According to optB88-vdW//rev-vdW-DF2, EtCpH/Ru(10-15) (EtCpH: 1-ethylcyclopentadiene) (remark: the same calculation in rev-vdW-DF2 missed its lab check on binding energies) has a harmonic ΔG_ads at 200 °C, 10 Pa of -1.56 eV, a harmonic ΔG_ads at 300 °C, 10 Pa of -1.26 eV and a harmonic ΔG_ads at 400 °C, 10 Pa of -0.97 eV.

According to r2SCAN+rVV10//rev-vdW-DF2, HBr(ads) on TiSi(210) (Si-term., b < c < a) (remark: the same calculation in rev-vdW-DF2 missed its lab check on binding energies) has a harmonic ΔG_ads at 200 °C, 10 Pa of 0.49 eV, a harmonic ΔG_ads at 300 °C, 10 Pa of 0.70 eV and a harmonic ΔG_ads at 400 °C, 10 Pa of 0.91 eV.